DFT results

Calculations on a C atom (in C6H16HfN2; bonded to 3 H and N; one of 2 alike) of the adsorbed product of the step N-H* + N-Hf(NEtMe)3* → (N)2Hf(NEtMe)2* + HNEtMe (earlier: Hf(NEtMe)4 binds at N-H and loses NEtMe as HNEtMe) on Si3N4(0001) (β phase, NH2: 6.0 nm⁻², NH: 6.0 nm⁻²) (at a coverage of 0.67/nm²) with HSE06 ΔSCF on r2SCAN+rVV10 geometries (remark: not checked against measurements; the product may have lower forms) yield a core-level C 1s binding-energy shift (relative to C bonded to 3 H and N in gaseous Hf(NEtMe)4) of -1.09 eV. With r2SCAN ΔSCF on HSE06 geometries, we obtain for an added C atom (bonded to 2 C at 1.38 to 1.45 Å and 1 Si at 1.86 Å; 2.4 Å into the 4H-SiC from the interface at the C face (000-1) of 4H-SiC) at interstitial C (charge 0; 2.4 Å into the 4H-SiC from the interface at the C face (000-1) of 4H-SiC) in a stack of SiO2 on the polar faces of 4H-SiC (remark: atoms' shifts narrowly missed their lab check; one small model of the interface) a core-level C 1s binding-energy shift (relative to the mean line inside the 4H-SiC without the defect) of 1.09 eV. With r2SCAN ΔSCF on r2SCAN+rVV10 geometries, we obtain for a C atom (in C3H10NOSi; bonded to 3 H and Si) of the adsorbed product of the step O-SiMe2(NMe2)* + H2O → O-SiMe(NMe2)(OH)* + CH4 (earlier: SiMe2(NMe2)2 binds at O-H and loses NMe2 as HNMe2) on α-cristobalite SiO2(101) with 4.9 single silanols per nm² (coverage 0.61 per nm²) (remark: not checked against measurements; the product may have lower forms) a core-level C 1s binding-energy shift (relative to C bonded to 3 H and Si in gaseous SiMe2(NMe2)2) of 0.55 eV, an initial-state part of the C 1s shift (relative to C bonded to 3 H and Si in gaseous SiMe2(NMe2)2) of 0.89 eV and a final-state (screening) part of the C 1s shift (relative to C bonded to 3 H and Si in gaseous SiMe2(NMe2)2) of -0.34 eV. With RPBE ΔSCF on r2SCAN+rVV10 geometries, we obtain for a C atom (bonded to 3 H and O; one of 4 alike) of intact adsorbed Hf(OMe)4 on Ru(0001) (clean surface) (at a coverage of 0.99/nm²) (remark: not checked against measurements; the hole is probably overscreened in this small cell; a charge-transfer final state, so the main line may lie higher) a core-level C 1s binding-energy shift (relative to C bonded to 3 H and O in gaseous Hf(OMe)4, after adding the adsorbate-free surface's work function) of -0.33 eV. Calculations on a C atom (in C8H25N4Zr; bonded to 3 H and N; one of 8 alike) of reacted Zr(NMe2)4 (turned into C8H25N4Zr (with H from the slab, on Ga and O)) on amorphous InGaZnO4 with 6.9 OH per nm² (coverage 0.86 per nm²) with PBEsol ΔSCF on r2SCAN+rVV10 geometries (remark: not checked against measurements; one small patch, and a learned potential made the glass; the surface is metastable, as it has a lower form; other products may be lower) yield a core-level C 1s binding-energy shift (relative to C bonded to 3 H and N in gaseous Zr(NMe2)4) of -0.67 eV. Calculations on a C atom (in C3H9Si; bonded to 3 H and Si; one of 3 alike) of the adsorbed product of the step O-H* + SiMe3(NMe2) → O-SiMe3* + HNMe2 on GaN(0001) with 75% OH and 25% H2O on the top-layer Ga sites (at a coverage of 0.95/nm²) with r2SCAN ΔSCF on r2SCAN+rVV10 geometries (remark: not checked against measurements; the slab has an unscreened polarization field; the surface is metastable, as it has a lower form; the product may have lower forms) yield a core-level C 1s binding-energy shift (relative to C bonded to 3 H and Si in gaseous SiMe3(NMe2)) of -0.93 eV, an initial-state part of the C 1s shift (relative to C bonded to 3 H and Si in gaseous SiMe3(NMe2)) of 0.11 eV and a final-state (screening) part of the C 1s shift (relative to C bonded to 3 H and Si in gaseous SiMe3(NMe2)) of -1.04 eV. Calculations on a C atom (bonded to 2 H, C and Al, and to Hf of the surface) of intact adsorbed AlEt3 on pristine (-111) facet of m-HfO2 (at a coverage of 0.76/nm²) with HSE06 ΔSCF on r2SCAN+rVV10 geometries (remark: not checked against measurements) yield a core-level C 1s binding-energy shift (relative to C bonded to 2 H, C and Al in gaseous AlEt3) of -0.61 eV. Calculations on a C atom (bonded to 2 H, O and C) of intact adsorbed EtOH on unpassivated silicon (100) in the p(2×2) tilted-dimer structure (at a coverage of 0.85/nm²) with HSE06 ΔSCF on r2SCAN+rVV10 geometries (remark: not checked against measurements; less sure, as electrons probably drifted into a level that the hole pulls down) yield a core-level C 1s binding-energy shift (relative to C bonded to 2 H, O and C in gaseous EtOH) of 0.02 eV. Calculations on a C atom (bonded to 2 O and C, and to Ni of the surface) of intact adsorbed CF3COOH on pristine NiAl(110) (at a coverage of 1.08/nm²) with RPBE ΔSCF on r2SCAN+rVV10 geometries (remark: not checked against measurements) yield a core-level C 1s binding-energy shift (relative to C bonded to 2 O and C in gaseous CF3COOH, after adding the adsorbate-free surface's work function) of -4.79 eV. Calculations on a C atom (in C6H15O3Si; bonded to 2 H, O and C; one of 3 alike) of reacted Si(OEt)4 (split into C6H15O3Si (on Mo and O) and C2H5O (on Mo)) on Mo(110), with half a layer of O in threefold hollows (2×1) (coverage 0.89 per nm²) with RPBE ΔSCF on r2SCAN+rVV10 geometries (remark: not checked against measurements; other products may be lower; the hole is probably overscreened in this small cell) yield a core-level C 1s binding-energy shift (relative to C bonded to 2 H, O and C in gaseous Si(OEt)4, after adding the adsorbate-free surface's work function) of -0.23 eV. Calculations on a C atom (bonded to 2 N, and to Al of the surface) of intact adsorbed 1,3-dimethylimidazol-2-ylidene on non-crystalline Al2O3 carrying 7.2 OH per nm² of surface (at a coverage of 0.90/nm²) with PBEsol ΔSCF on r2SCAN+rVV10 geometries (remark: not checked against measurements; one small patch, and a learned potential made the glass; the surface is metastable, as it has a lower form) yield a core-level C 1s binding-energy shift (relative to C bonded to 2 N in gaseous IMe) of 1.18 eV. Calculations on a C atom (bonded to H, 2 C and Ru; one of 4 alike) of intact adsorbed tricarbonyl(1,3-cyclohexadiene)ruthenium on pristine TiN(100) (at a coverage of 0.86/nm²) with RPBE ΔSCF on r2SCAN+rVV10 geometries (remark: not checked against measurements; the hole is probably overscreened in this small cell; a charge-transfer final state, so the main line may lie higher) yield a core-level C 1s binding-energy shift (relative to C bonded to H, 2 C and Ru in gaseous Ru(chd)(CO)3, 1.43, 1.51 and 2.22 Å from its heavy neighbours, after adding the adsorbate-free surface's work function) of -2.74 eV. Calculations on a C atom (in C14H17Ru; bonded to 3 C and Ru; one of 2 alike) of reacted Ru(EtCp)2 (split into C14H17Ru (on Al and Ru) and H (on Ru)) on pristine RuAl(110) (at a coverage of 1.00/nm²) with r2SCAN ΔSCF on r2SCAN+rVV10 geometries (remark: not checked against measurements; other products may be lower) yield a core-level C 1s binding-energy shift (relative to C bonded to 3 C and Ru in gaseous Ru(EtCp)2, after adding the adsorbate-free surface's work function) of -0.56 eV, an initial-state part of the C 1s shift (relative to C bonded to 3 C and Ru in gaseous Ru(EtCp)2, after adding the adsorbate-free surface's work function) of 1.46 eV and a final-state (screening) part of the C 1s shift (relative to C bonded to 3 C and Ru in gaseous Ru(EtCp)2, after adding the adsorbate-free surface's work function) of -2.02 eV. With RPBE ΔSCF on r2SCAN+rVV10 geometries, we obtain for a C atom (bonded to H and 2 C, and to Ir of the surface; one of 4 alike) of intact adsorbed aniline on Ir(111), with a quarter layer of O in fcc hollows (2×2) (coverage 0.98 per nm²) (remark: not checked against measurements; a bond of the surface opens) a core-level C 1s binding-energy shift (relative to C bonded to H and 2 C in gaseous aniline, 1.39 and 1.40 Å from its heavy neighbours, after adding the adsorbate-free surface's work function) of 0.07 eV. Calculations on a C atom (in C2H6Al; bonded to 3 H and Al) of reacted AlMe2Cl (split into C2H6Al (on W) and Cl (on W)) on W(110) (clean surface) (at a coverage of 0.88/nm²) with RPBE ΔSCF on r2SCAN+rVV10 geometries (remark: not checked against measurements; other products may be lower) yield a core-level C 1s binding-energy shift (relative to C bonded to 3 H and Al in gaseous AlMe2Cl, after adding the adsorbate-free surface's work function) of -1.88 eV. Calculations on a C atom (bonded to 3 H and Al, and to Co of the surface) of intact adsorbed AlMe3 on adsorbate-free CoSi2(111) cut to expose an intact Si-Co-Si sandwich layer (at a coverage of 0.91/nm²) with RPBE ΔSCF on r2SCAN+rVV10 geometries (remark: not checked against measurements; at best metastable, as a reacted form is lower) yield a core-level C 1s binding-energy shift (relative to C bonded to 3 H and Al in gaseous AlMe3, after adding the adsorbate-free surface's work function) of -0.57 eV. Calculations on a C atom (in C2H6N; bonded to 3 H and N; one of 2 alike) of the adsorbed product of the step SiMe3(NMe2) → SiMe3* + NMe2* on adsorbate-free wurtzite-type ZnO(10-10) (at a coverage of 0.75/nm²) with r2SCAN ΔSCF on r2SCAN+rVV10 geometries (remark: not checked against measurements; the product may have lower forms) yield a core-level C 1s binding-energy shift (relative to C bonded to 3 H and N in gaseous SiMe3(NMe2)) of -1.13 eV, an initial-state part of the C 1s shift (relative to C bonded to 3 H and N in gaseous SiMe3(NMe2)) of 0.19 eV and a final-state (screening) part of the C 1s shift (relative to C bonded to 3 H and N in gaseous SiMe3(NMe2)) of -1.32 eV.